Computed values

NaIrSi3 [I4mm]
functional: DFT (PBE)
atomic volume: 17.1 A^3/atom

Pb₂TiSnO₆ [Pmm2], +1.5% biaxial strain parallel to (100)
functional: WC
calculated VBM–CBM gap: 1.71 eV